Simulation summary

| crystal | space group | method | bulk elastic modulus [GPa] | lab value |
|---|---|---|---|---|
| Cl₆CsMn₄N | Pm, monoclinic | r2SCAN+U+rVV10 | 26 | - |
| L10 CrPt | P4/mmm, tetragonal | DFT-r2SCAN | 197 | - |
| B₁₀BeMn₈O₂₄SiTe₂ | P4̄, tetragonal | r2SCAN+U | 159 | - |
| B₆MnYZr | Pbam, orthorhombic | DFT-r2SCAN | 231 | - |
| TeSe | P1 | r2SCAN+rVV10 | 23 | - |
| BiCd₂GeNaSr | P2₁/m, monoclinic | DFT-r2SCAN | 40 | - |
| Mn₂O₃Se₂Y₂ | I4/mmm, tetragonal | DFT-r2SCAN | 90 | - |
| Ti2FeGa | Fm-3m | DFT-r2SCAN | 134 | - |
| Mn3Al | Pm-3m | DFT-r2SCAN | 74 | - |
| Al₂Ca₄Cu₃Nd₄O₁₆ | I4/mmm, tetragonal | DFT-r2SCAN | 149 | - |
| lammerite (Cu3(AsO4)2) | P21/c | r2SCAN+U | 100 | - |
| ordered LaErMgIn₀.₅Al₀.₅ | P4̄m2, tetragonal | DFT-r2SCAN | 50 | - |
| LuNi₇O₈ | I4/mmm, tetragonal | r2SCAN+U | 196 | - |
| GaHgTe₂ | R3̄m, rhombohedral | DFT-r2SCAN | 55 | - |
| C₅Mo₂Ta₄ | R3̄m, rhombohedral | DFT-r2SCAN | 311 | - |
| AlAu₄Sc₂Zn | P3̄m1, trigonal | DFT-r2SCAN | 127 | - |
| CoReTi₂ | Fm3̄m, cubic | DFT-r2SCAN | 200 | - |
| TaNbO4 | I41md | DFT-r2SCAN | 264 | - |
| F₆GaMgNO | Ima2, orthorhombic | DFT-r2SCAN | 49 | - |
| AuGaSe₂ | C2, monoclinic | DFT-r2SCAN | 40 | - |
| Ca₂MnO₉Tc₃ | Pnma, orthorhombic | r2SCAN+U | 194 | - |
| S₃SnTl₄ | P2₁/c, monoclinic | r2SCAN+rVV10 | 22 | - |
| BeMn₃ | Fm3̄m, cubic | DFT-r2SCAN | 91 | - |
| BrCl₂Fe | C2/c, monoclinic | r2SCAN+U+rVV10 | 12 | - |
| Mg₃N₁₂W₇ | R3̄, rhombohedral | DFT-r2SCAN | 281 | - |
| Mn3AlC2 | P63/mmc | DFT-r2SCAN | 178 | - |
| titanium nickelide | Cc, monoclinic | DFT-r2SCAN | 155 | TiNi (phase not stated): bulk modulus = 140 GPa |
| monoclinic GaAlO3 | C2/m | DFT-r2SCAN | 193 | - |
| O₉Si₃Sr₂Yb | C2/c, monoclinic | DFT-r2SCAN | 82 | - |
| BiCaCd₂GeNa | P2₁/m, monoclinic | DFT-r2SCAN | 43 | - |
| BRu₃W | Pm3̄m, cubic | DFT-r2SCAN | 308 | - |
| Fe₈ScTi₇ | Pm3̄m, cubic | DFT-r2SCAN | 195 | - |